Computed values

compound; space group; system; functional; remark; result
zinc blende cadmium(II) sulfide; F-43m, no. 216; Pd interstitial (Pd_i); r²SCAN with HSE06 band edges; "a lower state may be missing; such peaks were too low in GaN"; emission peak if radiative (electron capture at charge +1) 0.80 eV
bixbyite dysprosium(III) oxide; -; Au interstitial (Au_i); r²SCAN with HSE06 band edges; "a lower state may be missing; the carriers may be the host's own; an unsure finite-size correction; such peaks were too low in GaN"; emission peak if radiative (electron capture at charge +3) 2.94 eV
ordered Mg0.125Zn0.875Se; F-43m, no. 216; C interstitial (C_i), an ordered alloy; r²SCAN with HSE06 band edges; "a lower state may be missing; such peaks were too low in GaN"; emission peak if radiative (electron capture at charge +1) 1.07 eV
silicon carbodiimide nitride; Aea2, no. 41; Pb-on-Si substitution (Pb_Si); r²SCAN with HSE06 band edges; "a charge may not be stable; such peaks were too low in GaN"; emission peak if radiative (electron capture at charge -1) 2.14 eV
bixbyite scandium(III) oxide; -; Au interstitial (Au_i); r²SCAN with HSE06 band edges; "a lower state may be missing; such peaks were too low in GaN"; emission peak if radiative (hole capture at charge -1) 1.94 eV
ordered Sc0.125Al0.875N; Cm, no. 8; Er-on-Sc substitution (Er_Sc), an ordered alloy; r²SCAN with HSE06 band edges + a polaron self-interaction correction; such peaks were too low in GaN; emission peak if radiative (electron capture at charge +1) 3.94 eV
zircon-type ZrSiO4; -; Pb-on-Zr substitution (Pb_Zr); r²SCAN with HSE06 band edges; "may be too deep; a charge may not be stable; such peaks were too low in GaN"; emission peak if radiative (hole capture at charge -1) 2.50 eV
anosovite-type tritantalum pentanitride; -; Mn-on-Ta substitution (Mn_Ta), on the 8f site with 6 N neighbours at a mean 2.09 Å; r²SCAN with HSE06 band edges; "a lower state may be missing; such peaks were too low in GaN; this method missed its lab check on levels"; emission peak if radiative (hole capture at charge -2) 1.20 eV